Simulation summary

Q: What does HSE06 give for CuScB (Cmcm)?
A: The theoretical band gap is 0.0 eV.

Q: What does PBEsol give for a (11-20)-oriented ZnHg3CdTe5 surface (R3m) (film 9.1 angstroms in thickness)?
A: The theoretical smallest direct gap is 0.911 eV.

Task: estimate the MACE-MPA-0 (machine-learned potential) result for a Mg_Cd^{×} center (site 5 of 6) in Cd6MgSe6Te (R3m) (42-atom host supercell, chemical potentials taken from the elemental phases).
Answer: formation energy -1.2 eV

Q: What does HSE06 give for Ir3MoTi4 (I4/mmm)?
A: The density of states within about 0.2 eV of the Fermi level is 0.419 states/eV per atom.